{"compound": "monoclinic ZrO2", "system": "S substituting for O (S_O), charge +1, spin 1/2, on the O site with 3 Zr at a mean 2.09 Å, about C1 symmetry, nucleus: Zr with 6 O at 2.07 to 2.20 Å and 1 S at 2.47 Å, 2.47 Å from the atom with the most spin", "method": "DD-PBE0 on HSE06 geometries", "remark": "this charge is never the stable one", "e²qQ/h (⁹¹Zr) [MHz]": 26.6, "net spin within the atom's Voronoi cell [electrons]": -0.001}